DFT results

1. bare Rh(111), O atom (in CO; bonded to C; O-C 1.15 Å) of reacted Cr(CO)6 (split into C4CrO4 (on Rh) and 2 × CO (on Rh)), coverage 1.01 per nm²: PBEsol ΔSCF on r2SCAN+rVV10 geometries (remark: its lab check passed, but had no case like this; other products may be lower) O 1s core-level binding energy relative to EF (calibrated against one experimental peak) 532.03 eV
2. monoclinic HfO2 (P21/c), F on O's site next to Sc on Hf's site, charge +1, spin 1/2, on the O site with 3 Hf at a mean 2.08 Å, about C1 symmetry, nucleus: F with 2 Hf at 2.15 to 2.27 Å and 1 Sc at 2.19 Å, part of the defect, 2.78 Å from the atom with the most spin: hybrid DFT (HSE06) (remark: in a test radical the isotropic part was over 25% off the all-electron value) ¹⁹F principal hyperfine coupling constant (smallest in magnitude) -2.12 MHz, ¹⁹F hyperfine A-tensor eigenvalue with the second-largest absolute value -2.65 MHz, principal value of A(¹⁹F) with the largest magnitude 39.8 MHz, core contribution to the ¹⁹F Fermi-contact hyperfine coupling -8.12 MHz
3. Si on C's site near the interface of nitrided SiO2 on the polar faces of 4H-SiC, 3.1 Å into the 4H-SiC from interface 2, the C face, (000-1), of 4H-SiC against nitrided SiO2, at a site bonded to 4 Si, Fermi level at the VBM of 4H-SiC, against Si and graphite: hybrid DFT (HSE06) (remark: one site in one model; not converged with the cell's size; a broken-symmetry spin state; not checked against measurements) ΔHf (q = +2) 2.75 eV
4. α-cristobalite SiO₂(101) with 4.9 single Si-OH groups per nm², reaction O-InMe2* → O-In(CH2)* + CH4 (hydrogen transfer between ligands; following O-H* + InMe3 → O-InMe2* + CH4; the grafted In is bonded to one O and one OH of the surface), periodic surface cell, 1.63 nm²: RPBE//r2SCAN+rVV10 (remark: not checked against measurements) ΔEr at the best site identified, products at infinite separation 1.92 eV
5. ZrCl₄ adsorbed on Ge(100)-(2×1) with one SH and one H per dimer, all SH on the same side of the row, molecular adsorption, coverage 0.78 nm⁻²: r2SCAN+rVV10 (remark: not checked against measurements) energy of adsorption, negative when adsorption is favorable -0.95 eV
6. (101̄0)-oriented β-Si₃N₄ with surface concentrations of 4.5 × 10¹⁴ NH₂/cm² and 4.5 × 10¹⁴ NH/cm², Cl atom (bonded to Zr; accepting an H bond from N; one of 2 alike) of intact adsorbed ZrCl4, coverage 0.76 × 10¹⁴ cm⁻²: HSE06 ΔSCF on r2SCAN+rVV10 geometries (remark: not checked against measurements) Cl 2p3/2 XPS chemical shift referenced to the Cl atom bonded to Zr in the free ZrCl₄ molecule -3.31 eV
7. CH₃OH(ads) → CH₃O(ads) + H(ads) on Ir(211) at a CH₂CHCH₂ precoverage of 1.8 nm⁻², cell cross-section 1.09 nm^2: RPBE//rev-vdW-DF2 activation energy (Ea) relative to the adsorbed reactant state 0.44 eV, activation energy of the reverse reaction from the separately adsorbed products 1.16 eV, ETS(covered) − ETS(clean), both relative to the gas phase 0.15 eV
8. H-terminated Si(100)-(2×1) (one H per dimer atom), those unreacted Si-H bonds that were held in place (6 per cell) around the step Si-H* + SiMe3Cl → Si-SiMe3* + HCl, supercell cross-section 1.2 nm²: finite-field PBEsol (remark: not checked against measurements; each bond is taken as a local mode) total IR intensity of their stretching modes before the reaction step (electric field normal to the surface) 82 km/mol
9. O_i defect in a TiN(001)/a-Ta₂O₅/TiN(001) capacitor stack with an added O areal density of 5.2 nm⁻², interface 1, 8.7 Å from the electrode's outermost plane, within the amorphous Ta₂O₅, 8.6×10¹³ per cm²: LAK (remark: one site in one model) formal charge state of the defect at the electrode's EF -2 e, number of electrons donated to the metal gate by the defect, Bader partitioning -0.52, net atomic charge of O from Bader analysis -1.33 e
10. a-In–Ga–Zn–O with cation ratio In:Ga:Zn = 2:3:1, In atom (neighbours O at 2.10, 2.15, 2.18, 2.18, 2.25 and 2.39 Å; nearest metal Ga at 3.07 Å; 4.1 Å from the defect) at an O vacancy with one H 6.0 Å away (charge 0; as H on metal; the missing O was bonded to 1 In and 2 Ga; the metals nearest to the vacant site are In at 2.0 Å, Zn at 2.2 Å, Ga at 2.5 Å, Ga at 3.0 Å and In at 3.1 Å): HSE06 on r2SCAN geometries (remark: a learned potential made the glass; this form is never the stable one in HSE06) l = 0 component of the spin population in the atom's PAW augmentation sphere 0.008 electrons, p spin population ρp inside the atom's PAW sphere 0.004 electrons, d-orbital spin population in the atom's PAW sphere 0.001 electrons
11. rutile (TiO₂), Al–vacancy complex (Al(Ti)–V(O)), charge +1, atom: Al with 5 O at 1.77 to 1.88 Å, part of the defect: HSE06 ΔSCF on r2SCAN geometries (remark: such values missed their lab check, which had only other elements) Al 2p core-level shift with respect to Al_Ti in the -1 charge state -0.09 eV
12. cleavage of CH₃NH₂* into CH₃NH* + H* on a D0₂₃ ZrAl₃(110) slab terminated by Al: harmonic transition-state theory on optB88-vdW//rev-vdW-DF2 (remark: the same calculation in rev-vdW-DF2 missed its lab check on barriers; a stray imaginary mode, so a lower structure may lie near) log10 of the rate constant of the forward reaction in s⁻¹ at 200 °C 4.8, log10 of the rate constant of the forward reaction in s⁻¹ at 300 °C 6.3, log10 of the rate constant of the forward reaction in s⁻¹ at 400 °C 7.5, log10 of the reverse rate constant in s⁻¹ at 300 °C, per site at unit coverages -1.6, log10 of the reactive sticking coefficient at 300 °C -0.8
13. Pt(111), with a quarter layer of O in fcc hollows (2×2), O atom (in CO; bonded to C) of the adsorbed product of the step Ru(dmbd)(CO)3 → Ru(dmbd)(CO)2* + CO* (dmbd = 2,3-dimethylbutadiene), coverage 0.94 per nm²: RPBE ΔSCF on r2SCAN+rVV10 geometries (remark: not checked against measurements; the program warned about the relaxation's electronic state; the product may have lower forms) O 1s binding energy plus the adsorbate-free surface's work function, minus the 1s binding energy of O bonded to C in gas-phase Ru(dmbd)(CO)₃ -0.68 eV
14. oxygen interstitial near the interface between monoclinic HfO₂(001) and amorphous SiO₂, amorphous SiO₂ layer, 5.4 Å away from interface 2, bonded to 2 silicon atom(s) when the charge is 0 and 2 when it is -2: TASK (remark: one site in one model; a metastable level in HSE06; the defect moves or rebonds away from this site; the same calculation in HSE06 missed its lab check) defect level (0/-1) measured from the valence band edge of monoclinic HfO₂ 1.43 eV
15. alpha-Al₂O₃ (No. 167), C–Ga complex (C(O)–Ga(Al)), charge -1, spin 1/2, about C1 symmetry, nucleus: Al with 5 O at 1.88 to 2.05 Å and 1 C at 1.89 Å, 1.89 Å from the atom with the most spin: hybrid DFT (HSE06) (remark: the isotropic part lacks core polarization) ²⁷Al isotropic hyperfine coupling constant -19.9 MHz, ²⁷Al anisotropic hyperfine constant b (A∥ = a + 2b) 3.00 MHz